Computed values

r2SCAN+D3(BJ) gives OsHBr$_2$Cl$_4$ [C2/m] ((100) plane strained biaxially by -3%) a net magnetic moment of 0.38 μB per atom.